First-principles data

r2SCAN run on Na at the Σ9 symmetric tilt boundary with GB plane (114) and tilt axis [1-10] in bcc Mo, most stable solute configuration, Γ = 1/0.84 atoms/nm² finished: shortest Na-Mo distance from the solute = 2.79 Å, Bader charge of the Na solute = 0.75 e, Voronoi volume of the Na solute = 20.3 Å³